Compound & Case & Theory & Remark & d(Ru–O) of the new bond in the product [Å] \\
\hline
amorphous InGaZnO$_{4}$ with 6.9 OH per 100 Å² of surface & reaction O-H* + RuCp2 → O-Ru(C5H5)* + CpH (RuCp2 = bis(cyclopentadienyl)ruthenium), in-plane cell area 1.16 nm² & r2SCAN+rVV10 & one patch of a glass that a learned potential made; the slab has a lower form & 2.26 \\
disordered RuO2 layer on Ru(0001), with 3.8 OH per nm² (a model of ruthenium's native oxide) & reaction O-H* + Ru(EtCp)2 → O-Ru(EtCp)* + EtCpH (Ru(EtCp)2 = bis(ethylcyclopentadienyl)ruthenium), 1.57 nm² cell & r2SCAN+rVV10 & one patch of a glass that a learned potential made & 1.85 \\